Crystal & Space group & System & Method & Remark & Result \\
\hline
Si + Fe system (two neutral atoms in free space) & - & lowest-energy spin-unrestricted solution found & scalar-relativistic LDA & unlike r2SCAN's & number of unpaired electrons (n$_α$ − n$_β$) at r = 0.25 Å 0.00; number of unpaired electrons (n$_α$ − n$_β$) at r = 0.9 Å 0.00; number of unpaired electrons (n$_α$ − n$_β$) at r = 1.2 Å 0.00 \\
Ag on Ti's site in amorphous Ti42Si8N50 & - & mean over sites & r2SCAN & not checked against measurements; a learned potential made the glass; some hops differ from the host atom's; sites were chosen for an easy hop of the host's atom & dopant–vacancy pair binding energy, adjacent Ti vacancy, positive if attractive -0.13 eV \\
C diffusion along the Rh(111)/N-terminated TiN(111) coincidence interface & - & 16:13 lattice match, 13.9° rotation, strains of -0.4% and -0.4% in TiN & r2SCAN & this method missed its lab check; an idealized interface & migration activation energy E$_m$ of the C interstitial along [$\bar{1}$01] 1.18 eV; migration activation energy E$_m$ of the C interstitial along [1$\bar{2}$1] 1.18 eV \\
reaction Ti(N(CH3)2)2Cl2* → Ti(N(CH3)2)Cl2* + N(CH3)2* on N/Ti-terminated TiN(100) & - & - & harmonic transition-state theory on rev-vdW-DF2 & this method missed its lab check on barriers & decadic logarithm of the forward rate coefficient in s⁻¹ at 200 °C -3.3; decadic logarithm of the forward rate coefficient in s⁻¹ at 300 °C -0.3; decadic logarithm of the forward rate coefficient in s⁻¹ at 400 °C 1.8; log10 of the backward rate constant in site⁻¹ s⁻¹ at 300 °C and unit coverages 6.3; log10 of the reactive sticking coefficient at 300 °C 0.0 \\
N-adatom-decorated GaN(0001)-(2×2) covered with H apart from the reacting site & - & reaction CH3* + H* → CH4(g) (recombinative desorption) at an adatom and the nearest rest atom (N-CH3 and Ga-H), periodic surface cell, 1.05 nm² & HSE06-D3(BJ)//r2SCAN+rVV10 & not checked against measurements & ΔE$_{rxn}$ (separated products) 2.05 eV; reaction energy ΔE before by-product desorption, products adsorbed 1.67 eV; E$_{des}$ (product) 0.38 eV \\
β-trisilicon tetranitride & P6$_3$/m, #176 & Ge–vacancy complex (Ge$_{Si}$–V$_{Si}$), charge state -2, at the N site with 3 Si neighbors at 1.73 Å & r2SCAN & - & N Bader charge (one atom, 1.3 Å from the defect center) -1.27 e; N Bader charge (one atom, 2.2 Å from the defect center) -2.05 e; Si Bader charge (one atom, 2.3 Å from the defect center) 3.09 e; mean Bader charge on 2 N atoms at 2.6 Å from the defect centre -2.12 e; N Bader charge (one atom, 2.7 Å from the defect center) -1.56 e; mean Bader charge on 2 N atoms at 2.9 Å from the defect centre -2.24 e \\
gas-phase reaction cyclo[C(CH2CH3)(SiH3)CHCHCHCH] → cyclo[C(CHCH3)CHCHCHCH] + SiH4 & - & - & r2SCAN-D4//PBE0-D3(BJ) & not checked against measurements & reaction enthalpy at 298 K 94.4 kJ/mol \\
amorphous SiO$_2$ with 4.1 OH groups/nm² & - & C atom (in C3H8ClOSi; bonded to 2 H and 2 C) of the adsorbed product of the step O-Si(nPr)Cl2* + H2O → O-Si(nPr)Cl(OH)* + HCl (earlier: Si(nPr)Cl3 binds at O-H and loses Cl as HCl), adsorption density 0.69 nm⁻² & r2SCAN on r2SCAN+rVV10 geometries & one small patch, and a learned potential made the glass; the surface is metastable, as it has a lower form; the product may have lower forms & initial-state Bader charge of C (no core hole) 0.07 e; q$_{Bader}$(C) with the core hole (hole charge included) -1.06 e; increase in the adsorbate's Bader electron population with the core hole (an overestimate of the charge transfer) 0.05 \\
rock-salt AlN co-doped with 33.3 at.% Zn and 16.7 at.% V (cation basis) & - & no applied stress, one SQS realization with cell contents Al$_{24}$Zn$_{16}$V$_8$N$_{48}$ & r2SCAN & not checked against measurements & a-axis length 4.168 Å \\
baddeleyite-type hafnium(IV) oxide & - & Be dopant on a Hf site (Be$_{Hf}$), spin state with total moment 1 μB for defect charge -1 and 0 μB for defect charge -2 & HISS + one-dimensional multiphonon theory with HSE06 coupling & it has rearranged away from the named sites; one charge is never the lowest (negative U); the host also self-traps holes; from an extrapolated curve; near or past the s-wave limit, so it only shows fast capture; such values missed their lab check badly, and real capture can be far faster & direct multiphonon-emission cross section for valence-band hole capture at room temperature, q = -2 5e-13 cm² \\
the gas-phase dissociation GaHMe2 → GaHMe + CH3 & - & - & PBE0-D3(BJ)//ωB97X-D3(BJ) & not checked against measurements & BDE(0 K) 3.13 eV \\
amorphous sp²-bonded BN & - & one Ne atom & r2SCAN+rVV10 & not checked against measurements; the glass is a bond-switching model & 5-cell median of the bottleneck energy on the easiest permeation path through the glass, relative to the permeant in vacuum 1.56 eV; ZPE-corrected permeation barrier (highest point on the lowest-barrier path through the glass, relative to the free gas, median of 5 cells) 1.60 eV \\
bare Mo(110) & - & reaction MoO2Cl2 → MoO2Cl* + Cl* at a full inhibitor layer of butanoic acid (bound by nPrCOOH → C4H7O* + O* + ½ H2; 3.9 per nm²), less one molecule per cell,, 1.54 nm² cell, gas at 10 Pa & transition-state theory on optB88-vdW//r2SCAN+rVV10 & not checked against measurements; with estimated vibrations & log10 of the one-way (forward) rate per site in s⁻¹ at 400 °C, with no reverse reaction 4.2 \\
reaction WHF$_5$(g) + e⁻ → WF$_5$(g) + H⁻(g) & - & - & r2SCAN-D4//ωB97X-D3(BJ) & not checked against measurements & thermochemical onset at 0 K 1.56 eV \\
β-Ga2O3 & C2/m & As on O's site, on the O site with 3 Ga neighbours at a mean 1.91 Å, net spin 0 μB at charge +3 and 1 μB at charge +2, in a metastable form at charge +3 & HISS & it has rearranged away from the named sites; one charge is never the lowest (negative U) & mass-weighted lattice relaxation ΔQ between the +3 and +2 charge states 5.59 amu^½ Å; maximum ionic displacement between the +3 and +2 charge states 0.49 Å \\
W(C2H5)F2 adsorbed on W(110) & - & - & rev-vdW-DF2 & - & C–C bond length in the adsorbate 1.53 Å; largest W-F bond length inside the adsorbate 2.12 Å \\
one W atom on free-standing monolayer h-BN with a four-atom hole (one N and its three neighbours) whose 6 rim atoms each carry one H & - & - & HSE06+rVV10 on r2SCAN+rVV10 geometries & not checked against measurements; assumes that the spin changes freely & penetration barrier through the sheet from the landing site 1.31 eV \\
adsorbed Ta(NH$_2$)I$_5$ on ε-TaN(10$\bar{1}$1) (N termination) & - & - & RPBE//rev-vdW-DF2 & the same calculation in rev-vdW-DF2 missed its lab check; some starts fell apart, so it may be short-lived & ΔE$_{form}$ (ref. Ta(s), HI(g), NH$_3$(g), H$_2$(g)) -5.57 eV \\
Al substitutional at the Sn site of freestanding single-layer 1T-SnS$_2$ & - & - & HSE06 & one charge is never the lowest in HSE06 (negative U); such values missed their lab check & (+/0) charge transition level above the VBM 1.33 eV; (+/0) charge transition level below the CBM 1.19 eV; ε(+1/0) − E$_{vac}$ -6.11 eV; (0/-) charge transition level above the VBM 0.76 eV; (0/-) charge transition level below the CBM 1.76 eV; ε(0/-1) − E$_{vac}$ -6.68 eV \\
gas-phase oxidative addition Ir(EtCp) + CH3CH2I → Ir(C2H5)(EtCp)I & - & - & collision theory for hard spheres 5 Å across & not checked against measurements; no saddle was found, and the real rate may be far lower; needs a change of spin, so may be far slower; may be far slower at low pressure; backside and radical paths weren't searched & upper limit of log10 of the reaction rate constant in cm³ per molecule per second (S = 0 pathway, 100 °C, P → ∞) -9.7; upper limit of log10 of the reaction rate constant in cm³ per molecule per second (S = 0 pathway, 200 °C, P → ∞) -9.6; upper limit of log10 of the reaction rate constant in cm³ per molecule per second (S = 0 pathway, 300 °C, P → ∞) -9.6; upper limit of log10 of the reaction rate constant in cm³ per molecule per second (S = 0 pathway, 400 °C, P → ∞) -9.5 \\
Si-Si bond-breaking attack of HF$_2$⁻(aq) on the SiH(SiH$_3$)(OH)-SiH$_3$ cluster model of silicon & - & associative pathway, 3 additional explicit waters, etchant concentration 1 mol/L & ωB97M-V/SMD//B3LYP-D4 & this method missed its lab check & activation free energy at 25 °C (largest rise from the reactants or any earlier minimum) 61.0 kJ/mol; decadic logarithm of the Eyring–Polanyi rate per bond in s⁻¹ at 25 °C with etchant at 1 mol dm⁻³ 2.1; Eyring log(k$_2$/M⁻¹ s⁻¹) per bond at 25 °C and infinite dilution 2.1 \\
transition state of the gas-phase reaction RuO4 + Si(OH)(CH3)(OSiH3)2 → RuO3(OSi(CH3)(OSiH3)2)(OH) & - & singlet path; second reactant: a molecular model of a silanol beside a methyl; surface modeled: a low-k organosilicate & ωB97X-D3(BJ) & - & d(H–O) of the breaking bond 1.33 Å; MBO(H–O) for the breaking bond 0.30; incipient Ru–O bond distance 2.19 Å; Mayer bond order of the forming Ru-O bond 0.52; incipient H–O bond distance 1.11 Å; Mayer bond order of the forming H-O bond 0.63 \\
bare Al(111) & - & etch step Cl2(g) → 2 Cl (each on 1 Al) (Cl2 breaking its Cl-Cl bond), 1.10 nm² cell & RPBE//r2SCAN+rVV10 & not checked against measurements & E(product) − E(separated reactants) -3.86 eV \\
Si(001) surface with a 2×1 surface unit cell and H termination & - & reaction Si3H8(g) + H* → SiH3* + Si2H6(g) (exchange with a surface group; the molecule's Si atom gives one of its own H atoms to the leaving group, and takes the surface's) at a surface Ge atom next to Si, periodic surface cell, 2.36 nm² & ωB97M-V//r2SCAN+rVV10 & not checked against measurements & precursor-state adsorption energy before reaction (negative = bound) -0.58 eV; reaction energy ΔE, separated reactants → separated products -0.42 eV; reaction energy excluding product desorption (separated reactants to adsorbed products) -0.88 eV; E$_{des}$ (product) 0.46 eV \\